Simulation summary

Hf2ZrSeTe5 (space group P3m1), at p = 2 GPa / r2SCAN+D3(BJ) / volume strain εV: -6.090 %
CuZnIn2 (space group P63/mmc) / PBEsol / V/N: 19.3 Å³/atom
SrMn2Sb2 (space group P-3m1), -1% biaxial strain in the (0001) plane / HSE06 (remark: not the ground state; doubtful: it relaxed to a cell whose proportions differ from the given one's by over 8%) / V/N: 29.2 Å³/atom
InGa3AsBi3 (space group Amm2), fixed InAl3AsBi3 cell / r2SCAN / computed bandgap energy: 0.00 eV